Formula  Space group  Functional  Polycrystalline longitudinal sound velocity [km/s]  Polycrystalline transverse sound velocity [km/s]  Debye temperature θ<sub>D</sub> calculated from elastic constants [K]  experiment
NaF  P6<sub>3</sub>/mmc, #194  r²SCAN, from the elastic constants  5.83  3.39  484  NaF (NaCl structure, Fm-3m): longitudinal speed of sound = 5.663 km/s (polycrystal, derived from elastic constants and density, VRH average), transverse speed of sound = 3.323 km/s (polycrystal, derived from elastic constants and density, VRH average); NaF (phase not stated): Debye temperature = 492 K (limit as T approaches 0 K)